Task: estimate the DFT-r2SCAN result for Sc<sub>16</sub>NiGa<sub>6</sub>Al<sub>9</sub> [Fm-3m, cubic].
Answer: shear elastic modulus 41 GPa and modulus of elasticity 105 GPa

Task: estimate the DFT-r2SCAN result for NdMnN2 [Pmmn].
Answer: shear elastic modulus 111 GPa and modulus of elasticity 274 GPa

Task: estimate the DFT-r2SCAN result for V<sub>3</sub>Mn<sub>3</sub>RuGa [R-3m, rhombohedral].
Answer: shear elastic modulus 79 GPa and modulus of elasticity 194 GPa

Q: What does DFT-r2SCAN give for MnPd<sub>7</sub> [Fm-3m, cubic]?
A: The shear elastic modulus is 57 GPa and the modulus of elasticity is 155 GPa.

Q: What does r2SCAN+U give for LiCuZnMn<sub>3</sub>O<sub>8</sub> [P2<sub>1</sub>3, cubic]?
A: The shear elastic modulus is 67 GPa and the modulus of elasticity is 177 GPa.

Q: What does r2SCAN+rVV10 give for Cu<sub>3</sub>In<sub>3</sub>Ga<sub>2</sub>P<sub>2</sub>S<sub>6</sub> [P-42c, tetragonal]?
A: The shear elastic modulus is 33 GPa and the modulus of elasticity is 87 GPa.

Task: estimate the r2SCAN+U result for Fe<sub>8</sub>V<sub>7</sub>O<sub>24</sub> [P1, triclinic].
Answer: shear elastic modulus 80 GPa and modulus of elasticity 211 GPa

Task: estimate the DFT-r2SCAN result for LiNd<sub>2</sub>RuO<sub>6</sub> [P2<sub>1</sub>/c, monoclinic].
Answer: shear elastic modulus 62 GPa and modulus of elasticity 160 GPa

Q: What does r2SCAN+U give for SrLaFe2HO5 [P4/mmm]?
A: The shear elastic modulus is 88 GPa and the modulus of elasticity is 221 GPa.

Q: What does r2SCAN+U give for Be<sub>4</sub>Al<sub>5</sub>V<sub>3</sub>O<sub>16</sub> [P2<sub>1</sub>/m, monoclinic]?
A: The shear elastic modulus is 141 GPa and the modulus of elasticity is 350 GPa.

Task: estimate the DFT-r2SCAN result for CaCdTe<sub>2</sub> [P-42<sub>1</sub>m, tetragonal].
Answer: shear elastic modulus 17 GPa and modulus of elasticity 44 GPa

Q: What does r2SCAN+U give for Mn<sub>6</sub>SiO<sub>8</sub> [I-4, tetragonal]?
A: The shear elastic modulus is 25 GPa and the modulus of elasticity is 61 GPa.

Task: estimate the DFT-r2SCAN result for Ti<sub>6</sub>Al<sub>2</sub>N [I4/mmm, tetragonal].
Answer: shear elastic modulus 51 GPa and modulus of elasticity 137 GPa

Task: estimate the DFT-r2SCAN result for Rb2GeIr3O12 [R-3m].
Answer: shear elastic modulus 80 GPa and modulus of elasticity 200 GPa

Task: estimate the r2SCAN+U+rVV10 result for Fe<sub>2</sub>Cr<sub>2</sub>O<sub>9</sub> [P-1, triclinic].
Answer: shear elastic modulus 36 GPa and modulus of elasticity 94 GPa

Q: What does DFT-r2SCAN give for Mg<sub>2</sub>ScNbO<sub>6</sub> [R3, rhombohedral]?
A: The shear elastic modulus is 82 GPa and the modulus of elasticity is 210 GPa.

Task: estimate the DFT-r2SCAN result for YCuS<sub>2</sub> [P2<sub>1</sub>/c, monoclinic].
Answer: shear elastic modulus 45 GPa and modulus of elasticity 116 GPa

Task: estimate the DFT-r2SCAN result for ScZrFe4 [F-43m].
Answer: shear elastic modulus 81 GPa and modulus of elasticity 202 GPa

Task: estimate the r2SCAN+rVV10 result for Ba<sub>2</sub>TeF<sub>2</sub> [I4/mmm, tetragonal].
Answer: shear elastic modulus 23 GPa and modulus of elasticity 58 GPa

Task: estimate the r2SCAN+rVV10 result for MgHg7Te8 [R3m].
Answer: shear elastic modulus 13 GPa and modulus of elasticity 36 GPa

Q: What does DFT-r2SCAN give for YSbO<sub>4</sub> [P2/c, monoclinic]?
A: The shear elastic modulus is 71 GPa and the modulus of elasticity is 178 GPa.

Task: estimate the r2SCAN+U+rVV10 result for VI<sub>3</sub> [P6<sub>3</sub>/mcm, hexagonal].
Answer: shear elastic modulus 7 GPa and modulus of elasticity 19 GPa

Q: What does r2SCAN+U give for Mn2ScWO6 [P1]?
A: The shear elastic modulus is 72 GPa and the modulus of elasticity is 191 GPa.

Q: What does DFT-r2SCAN give for CdFe<sub>2</sub>OTe<sub>3</sub> [Pmc2<sub>1</sub>, orthorhombic]?
A: The shear elastic modulus is 8 GPa and the modulus of elasticity is 23 GPa.

Q: What does DFT-r2SCAN give for ordered Sr<sub>0.5</sub>Ca<sub>0.5</sub>Co<sub>2</sub>P<sub>2</sub> [P4/mmm, tetragonal]?
A: The shear elastic modulus is 60 GPa and the modulus of elasticity is 146 GPa.

Task: estimate the DFT-r2SCAN result for Al4Si4C7 [R-3m].
Answer: shear elastic modulus 157 GPa and modulus of elasticity 371 GPa

Q: What does DFT-r2SCAN give for MnFe4N5 [I-4]?
A: The shear elastic modulus is 56 GPa and the modulus of elasticity is 150 GPa.

Q: What does DFT-r2SCAN give for TiMo<sub>6</sub>Se<sub>2</sub>S<sub>6</sub> [R-3, rhombohedral]?
A: The shear elastic modulus is 32 GPa and the modulus of elasticity is 85 GPa.

Q: What does DFT-r2SCAN give for Ti<sub>2</sub>GaN MAX phase?
A: The shear elastic modulus is 121 GPa and the modulus of elasticity is 294 GPa.

Q: What does DFT-r2SCAN give for TlGaO<sub>3</sub> [P6<sub>3</sub>/mmc, hexagonal]?
A: The shear elastic modulus is 61 GPa and the modulus of elasticity is 164 GPa.

Q: What does DFT-r2SCAN give for K<sub>2</sub>SnTe<sub>5</sub> [I4/mcm, tetragonal]?
A: The shear elastic modulus is 11 GPa and the modulus of elasticity is 27 GPa.

Task: estimate the r2SCAN+U result for Ti<sub>2</sub>O<sub>3</sub> [C2/c, monoclinic].
Answer: shear elastic modulus 76 GPa and modulus of elasticity 203 GPa
Experiment gives Ti2O3 (R-3c) a shear modulus of 94.5 GPa.